Computed values

CdZn3S4 (R3m), neutral Zn vacancy (site 1 of 3), 32-atom cell, from the pure elements by LDA (remark: doubtful: it includes the strain energy of another functional's geometry) => energy of formation 4.2 eV
ZrInSb2 (Amm2), Zr(Sb)^{0} center (5-fold site), 24-atom cell, chemical potentials of the pure elements by PBEsol => energy of formation 1.9 eV
ordered Mg0.4Hg0.2Zn0.4Te (Imm2), Hg(i)^{0} center, 30-atom cell, chemical potentials of the pure elements by LDA (remark: doubtful: it includes the strain energy of another functional's geometry) => energy of formation 0.8 eV
W2TiMoTe8 (Pmm2), Te(i)^{0} center, 24-atom cell, chemical potentials of the pure elements by PET-OMat-S (machine-learned potential) (remark: doubtful: it includes the strain energy of another functional's geometry) => energy of formation 2.5 eV
ScSbSeTe2 (C2/m), Te(Se)^{0} center (next to 6 Sb), 30-atom cell, chemical potentials of the pure elements by HSE06+D3(BJ) (remark: doubtful: it includes the strain energy of another functional's geometry) => energy of formation 0.4 eV
Ti3Pt4Si4 (C2/m), V(Ti)^{0} center (14-fold site), 33-atom cell, chemical potentials of the pure elements by r2SCAN => energy of formation 1.6 eV
Rb2NaMnH6 (P-3m1), neutral Mn vacancy, 60-atom cell, from the pure elements by PET-OMat-S+D3(BJ) (machine-learned potential) => energy of formation 1.8 eV
ordered Cu7In0.5Ga0.5 (P4/mmm), In(Cu)^{0} center (site 1 of 5), 32-atom cell, chemical potentials of the pure elements by PET-OMAD-S (machine-learned potential) => energy of formation 0.1 eV
Zr2Co6B (Fm-3m), V(Zr)^{0} center, 36-atom cell, chemical potentials of the pure elements by PET-OMat-S (machine-learned potential) => energy of formation 4.7 eV
Sc3GeN2 (P63/mmc), V(Sc)^{0} center (6-fold site), 36-atom cell, chemical potentials of the pure elements by PET-OMat-S (machine-learned potential) => energy of formation 4.5 eV
TaW3S2Se6 (P-6m2), S(i)^{0} center, 48-atom cell, chemical potentials of the pure elements by r2SCAN+D3(BJ) => energy of formation 1.7 eV
In7P4As3 (Cm), As(In)^{0} center (site 4 of 7), 42-atom cell, chemical potentials of the pure elements by PBEsol (remark: doubtful) => energy of formation 1.6 eV
In4Al2P3As3 (R3), neutral P-on-As antisite (site 2 of 3), 24-atom cell, from the pure elements by revTPSS (remark: doubtful: it includes the strain energy of another functional's geometry) => energy of formation -0.1 eV
Ti3Ir2NiInAl2 (Amm2), neutral Ti vacancy (site 1 of 2), 27-atom cell, from the pure elements by OFR2 (remark: doubtful: it includes the strain energy of another functional's geometry) => energy of formation 3.3 eV
SrCaPt8B2 (P-31m), neutral Pt-on-B antisite, 36-atom cell, from the pure elements by PBEsol => energy of formation 3.6 eV
TaFe4In (F-43m), N(i)^{0} center, 24-atom cell, chemical potentials of the pure elements by r2SCAN (remark: doubtful) => energy of formation 0.8 eV